First-principles data

compound  symmetry  theory  remark  magnetization M [μ_B/atom]
TlPr3O6  Cmc21, no. 36  DFT (r2SCAN)  4f moments left out  0.00